Simulation summary

According to r2SCAN with hybrid band edges, GaN covered by amorphous AlLaO3 (remark: a learned potential made the glass; this method failed a lab check: barrier for electrons) has a conduction band discontinuity ΔEc (positive if higher in AlLaO3) of 2.092 eV.
At the r2SCAN+rVV10 with HSE06 band edges level, monolayer HfS2 on Ag(111) (remark: this method failed a lab check: a barrier's change between two contacts, against spectra) shows a barrier height ΦBn of 0.242 eV and a barrier height ΦBp of 1.811 eV.
According to r2SCAN+rVV10 with HSE06 band edges, Pnnm CrB4(100) on F-43m AlSb(110) (remark: this method failed a lab check: a barrier's change between two metals on one substrate) has a barrier height ΦBn of 1.04 eV and a barrier height ΦBp of 0.52 eV.
At the r2SCAN+rVV10 with HSE06 band edges level, the Ag (001)–Sn-ended CaSnO3 (010) (orthorhombic perovskite structure) interface shows a barrier height ΦBn of 1.32 eV.